Within r²SCAN+rVV10 with HSE06 band edges, P63/mmc MoSe2(0001) on P42/mnm MgF2(101) is found to have a barrier height for holes going from MoSe2 to MgF2 of 5.25 eV and a barrier height for electrons going from MgF2 to MoSe2 of -2.98 eV.